First-principles data

formula, symmetry, case, functional, E_vac − E_CBM [eV], experimental value
alpha-cristobalite SiO2, P43212, "(001) surface, 8.8 Å film", hybrid DFT (HSE06), 4.0, "SiO2 (amorphous): electron affinity = 0.9 eV (300 K, approximate)"